* BaB2SnO6 (R-3): DFT-PBEsol static relative permittivity 11.0; vs measured: static permittivity = 8.5 (low-temperature cofired ceramic)